{"compound": "cubic K3NaNb4O12", "space_group": "Im-3m", "system": "-3.6% biaxial strain parallel to (111)", "method": "r2SCAN", "direction-averaged in-plane stress σip (positive for tension) [GPa]": -13.46}
{"compound": "tetragonal FePt3", "space_group": "I4/mmm", "system": "-0.75% biaxial strain parallel to (001)", "method": "PBEsol", "direction-averaged in-plane stress σip (positive for tension) [GPa]": -2.341}
{"compound": "Lu4CuIn3", "space_group": "P4/mmm", "system": "+2.4% biaxial strain in the (001) plane", "method": "r2SCAN", "direction-averaged in-plane stress σip (positive for tension) [GPa]": 1.336}
{"compound": "trigonal In6N4PAs", "space_group": "P3m1", "system": "+2% (0001) biaxial strain, out-of-plane dimension fixed", "method": "mBEEF", "direction-averaged in-plane stress σip (positive for tension) [GPa]": 3.833}
{"compound": "Ba2ZnAl", "space_group": "Imm2", "system": "-0.75% biaxial strain in the (100) plane", "method": "N12", "direction-averaged in-plane stress σip (positive for tension) [GPa]": -0.533}
{"compound": "tetragonal SrCu2O2", "space_group": "I41/amd", "system": "+0.5% biaxial strain parallel to (110)", "method": "PBEsol", "remark": "doubtful", "direction-averaged in-plane stress σip (positive for tension) [GPa]": 0.815}
{"compound": "monoclinic Pb3CdSeTe3", "space_group": "Cm", "system": "+3% (001) biaxial strain, out-of-plane dimension fixed", "method": "r2SCAN", "direction-averaged in-plane stress σip (positive for tension) [GPa]": 2.793}
{"compound": "MgCd2Zn2O5", "space_group": "P1", "system": "-3% biaxial strain in the (001) plane, other dimensions held", "method": "r2SCAN", "direction-averaged in-plane stress σip (positive for tension) [GPa]": -9.259}
{"compound": "orthorhombic GaAlBi2", "space_group": "Pmm2", "system": "+3% (001) biaxial strain, out-of-plane dimension fixed", "method": "PBEsol", "direction-averaged in-plane stress σip (positive for tension) [GPa]": 2.507}
{"compound": "hexagonal Ba2PdNiSb2", "space_group": "P-6m2", "system": "+2.4% (0001) biaxial strain, out-of-plane dimension fixed", "method": "HSE06", "remark": "doubtful: the cells may be in different spin or electronic states, so their differences needn't come from the stated change", "direction-averaged in-plane stress σip (positive for tension) [GPa]": 3.254}
{"compound": "Y2ZrIr3", "space_group": "P4/mmm", "system": "+1% biaxial strain in the (001) plane", "method": "r2SCAN", "direction-averaged in-plane stress σip (positive for tension) [GPa]": 2.390}
{"compound": "cubic TiTaFeCo", "space_group": "F-43m", "system": "-1% biaxial strain parallel to (001)", "method": "r2SCAN", "direction-averaged in-plane stress σip (positive for tension) [GPa]": -3.313}
{"compound": "rhombohedral Ba3Cr2O8", "space_group": "R-3m", "system": "+2.25% (10-10) biaxial strain, out-of-plane dimension fixed", "method": "r2SCAN", "direction-averaged in-plane stress σip (positive for tension) [GPa]": 3.557}
{"compound": "orthorhombic HgPb3Se2Te2", "space_group": "Cmmm", "system": "+1.2% biaxial strain parallel to (010)", "method": "r2SCAN", "direction-averaged in-plane stress σip (positive for tension) [GPa]": 1.495}
{"compound": "CoPd2Zn", "space_group": "P4mm", "system": "+0.75% biaxial strain in the (001) plane", "method": "r2SCAN", "direction-averaged in-plane stress σip (positive for tension) [GPa]": 1.113}
{"compound": "tetragonal Hf3NbO8", "space_group": "P-4m2", "system": "-2.25% (001) biaxial strain, out-of-plane dimension fixed", "method": "r2SCAN", "direction-averaged in-plane stress σip (positive for tension) [GPa]": -16.50}